First-principles data

Compound  System  Theory  Remark  Surface stress f along the 4.88 Å cell axis (f > 0 for tension) [N/m]  Surface stress τ transverse to the 4.88 Å unit-cell edge (τ > 0 tensile) [N/m]  Shear surface stress along the 4.88 Å cell edge (absolute value) [N/m]
substrate-free film of 6 cation layers cut parallel to (100) from crystalline TiO<sub>2</sub> of the α-PbO<sub>2</sub> structure type (Pbcn)  Miller indices referred to a 4.5 × 5.5 × 4.9 Å cell, clean surface  r²SCAN+rVV10  not checked against measurements  -5.84  -1.29  0.00